| Formula | Space group | System | Functional | Remark | Result | measured |
|---|---|---|---|---|---|---|
| MgIn2SnO6 | P-3m1 | - | LDA | doubtful: the gap is so narrow that the bands may be crossed or inverted | calculated band gap 0.14 eV | - |
| In5GaNAs5 | Cm | - | PET-OMat-S (machine-learned potential) | - | volume 26.0 Å³ per atom | - |
| SrPdCu4 | P-6m2 | (0001) in-plane biaxial strain of +0.75% | PET-MAD-S 1.6 (machine-learned potential) | - | volume 16.4 Å³ per atom | - |
| TiSi2O6 | C2 | +1.2% uniaxial strain along [010] | r2SCAN | doubtful | electron effective mass 5.91 electron masses | - |
| CsMnFeO6 | P-31c | - | HSE06 | not the ground state | largest spin moment on one atom 2.885 μB | - |
| In3B2AsSb4 | Imm2 | - | rev-vdW-DF2 | - | density of states within about 0.2 eV of the Fermi level 0.153 states/eV per atom | - |
| Ba4Al6O12S | I-43m | - | r2SCAN | - | bulk modulus 88 GPa | - |
| Ga2B2N3As | P3m1 | at 4 GPa | rev-vdW-DF2 | - | volume 11.6 Å³ per atom | - |
| stannite Cu2ZnGeS4 | I-42m | - | PBEsol+D3(BJ) | - | calculated band gap 0.50 eV | band gap = 2.25 eV (stannite, 300 K, direct) |
| CdSnO2 | Imma | - | LDA | doubtful: it includes the strain energy of another functional's geometry | formation energy -1.21 eV per atom | - |
| BaWSe3 | Pm-3m | - | PBEsol | without LO-TO splitting | highest zone-center phonon 234 cm⁻¹ | - |
| wurtzite MgS | P63mc | started as wurtzite | PET-OMAD-S (machine-learned potential) | - | shear modulus (Hill average) 15.41 GPa; Young's modulus (Hill average) 42.33 GPa; elastic constant C11 78.73 GPa; elastic constant C12 48.26 GPa; elastic constant C13 44.78 GPa; elastic constant C33 69.56 GPa | - |
| LiCa2AgCl6 | R3 | under 1.5 GPa | HSE06 | - | calculated band gap 5.35 eV | - |
| ZrTiIr4Cu2 | P4/mmm | -2% biaxial strain in the (100) plane | MACE-MPA-0 (machine-learned potential) | - | volume 14.4 Å³ per atom | - |
| BeZn3Se2Te2 | Pmm2 | - | SG4 | - | formation energy -0.46 eV per atom | - |
| Cs2SiH6 | Fm-3m | ε_[001] = +2%, uniaxial | PBEsol | - | energy relative to the unstrained cell 0.218 meV/atom; uniaxial stress, positive in tension 0.462 GPa | - |